First-principles data

- low-density amorphous InGaZnO₄ (4.75 g/cm³), O atom (neighbours Ga at 1.86 Å (which has 4 O), Ga at 1.87 Å (3 O), Ga at 1.94 Å (4 O); 3.0 Å from the defect) at an O vacancy (charge +1; the missing O was bonded to 1 Ga and 2 Zn; nearest metals Ga at 1.8 Å, Zn at 2.6 Å, Zn at 2.8 Å, In at 3.0 Å and Ga at 3.7 Å): HSE06 on r2SCAN geometries (remark: a learned potential made the glass; this form is never the stable one in HSE06) net s spin on the atom (in its PAW sphere) 0.005 electrons, net p spin on the atom (in its PAW sphere) 0.053 electrons